DFT results

1. YMg2Rh3 (P-3m1): r2SCAN meta-GGA volume per atom 16.5 Å^3/atom
2. NpU2Rb3Se6 (C2/m): r2SCAN+rVV10 number of electrons in occupied 4p states per Rb atom 6.0, centroid of the occupied Rb 4p PDOS (E_VBM = 0) -12.30 eV, number of electrons in occupied 6d states per U atom 1.9, number of electrons in occupied 5f states per U atom 3.2, centroid of the occupied U 5f PDOS (E_VBM = 0) -0.33 eV, number of electrons in occupied 6d states per Np atom 1.9